We ran ωB97M-V/SMD//B3LYP-D4 on the second transition state in the aqueous acid hydrolysis of the In-P bond of In(OH)2(H2O)-PH2 (a cluster model of InP) by H3O⁺ (no further explicit waters, etchant at 1 mol/L, hydrolysis; at this point: In-P breaks) and found that its In-P Wiberg bond order (bond to the leaving group) is 0.10, its IAO-derived charge of the indium center is 1.69 e and its IAO charge q(P) of the leaving atom is 0.07 e. When the first transition state of In-P bond breaking in the aqueous etching of InP by HF (modeled with the In(OH)2(H2O)-PH2 cluster) (6 further explicit waters, etchant at 1 mol/L, a path on which the metal first binds the new group; at this point: H transfer) is calculated with ωB97M-V/SMD//B3LYP-D4, the In-P Wiberg bond order (bond to the leaving group) is 0.73, the IAO-derived charge of the indium center is 1.42 e and the IAO charge q(P) of the leaving atom is 0.00 e.